Within LDA, polar orthorhombic (Pca21) Hf0.5Zr0.5O2 with Ga on 3.12% of the cation sites and Ta on 3.12% of the cation sites (stress-free, one quasi-random Hf15Zr15GaTaO64 cell) (remark: not checked against measurements) is found to have a Hill bulk modulus of 223 GPa and a Hill shear modulus of 111 GPa.